Calculated properties

compound	symmetry	theory	result	experiment
monoclinic SrCoP2O7	P21/c, #14	r2SCAN+U	calculated density 3.81 g/cm3; E_hull (compound itself excluded from the hull) -7 meV/atom	-
V5Al4	I4/mmm	r2SCAN	calculated density 4.71 g/cm3; crystal binding energy relative to isolated atoms 4.40 eV per atom; electronic DOS g(E_F) 0.49 per eV per atom	-
AlB2-type NbB2	P6/mmm, #191	LDA	calculated density 7.09 g/cm3; E_hull (compound itself excluded from the hull) -25 meV/atom; electronic DOS g(E_F) 0.33 per eV per atom	density 6.97 g/cm³ (hexagonal)
Ag2MgSiTe4	I-42m	r2SCAN+rVV10	calculated density 5.24 g/cm3; E_hull (compound itself excluded from the hull) 29 meV/atom; crystal binding energy relative to isolated atoms 3.15 eV per atom	-
rhombohedral La2MgNiO6 (lanthanum magnesium nickel oxide)	R-3, #148	r2SCAN+U	calculated density 6.65 g/cm3; E_hull (compound itself excluded from the hull) -9 meV/atom	-
tetragonal Pb2InI5 (lead indium iodide)	I4/mcm, #140	r2SCAN+rVV10	calculated density 6.53 g/cm3; E_hull (compound itself excluded from the hull) 16 meV/atom; crystal binding energy relative to isolated atoms 2.68 eV per atom	-
monoclinic Ca2NiGe2 (calcium nickel germanide)	C2/m, #12	r2SCAN+rVV10	calculated density 4.62 g/cm3; E_hull (compound itself excluded from the hull) 13 meV/atom; crystal binding energy relative to isolated atoms 4.14 eV per atom; electronic DOS g(E_F) 0.43 per eV per atom	-
monoclinic Y7Ni4SbF32	Cm, #8	r2SCAN+U	calculated density 4.60 g/cm3; E_hull (compound itself excluded from the hull) 52 meV/atom	-
tetragonal MgCdSn2P4 (magnesium cadmium tin phosphide)	I-4, #82	r2SCAN	calculated density 4.10 g/cm3; E_hull (compound itself excluded from the hull) -1 meV/atom; crystal binding energy relative to isolated atoms 3.15 eV per atom	-
monoclinic AgZnGaSe3 (silver zinc gallium selenide)	Cm, #8	r2SCAN	calculated density 5.49 g/cm3; E_hull (compound itself excluded from the hull) 21 meV/atom; crystal binding energy relative to isolated atoms 3.08 eV per atom	-
trigonal Cu5S4 (copper sulfide)	P-3m1, #164	r2SCAN+rVV10	calculated density 5.09 g/cm3; E_hull (compound itself excluded from the hull) 52 meV/atom; crystal binding energy relative to isolated atoms 3.89 eV per atom; electronic DOS g(E_F) 0.24 per eV per atom	-
cubic Ag2O	-	r2SCAN+rVV10	calculated density 7.28 g/cm3; crystal binding energy relative to isolated atoms 3.19 eV per atom	density 7.143 g/cm³, cohesive energy 849.32 kJ/mol (enthalpy of atomisation at 298.15 K)
orthorhombic Sr3Sn4Sb (strontium tin antimonide)	Cmc21, #36	r2SCAN+rVV10	calculated density 5.73 g/cm3; E_hull (compound itself excluded from the hull) 87 meV/atom; crystal binding energy relative to isolated atoms 3.49 eV per atom; electronic DOS g(E_F) 0.31 per eV per atom	-
monoclinic Na2Zn2Se3 (sodium zinc selenide)	C2/c, #15	r2SCAN	calculated density 4.22 g/cm3; E_hull (compound itself excluded from the hull) 4 meV/atom; crystal binding energy relative to isolated atoms 2.85 eV per atom	-
C6H10O2N2·H2O	P-1	r2SCAN+rVV10	calculated density 1.44 g/cm3; E_hull (compound itself excluded from the hull) 101 meV/atom; crystal binding energy relative to isolated atoms 4.47 eV per atom	-
Ca4Pd3Cu	Pmm2	r2SCAN	calculated density 4.83 g/cm3; E_hull (compound itself excluded from the hull) 18 meV/atom; crystal binding energy relative to isolated atoms 3.62 eV per atom; electronic DOS g(E_F) 0.36 per eV per atom	-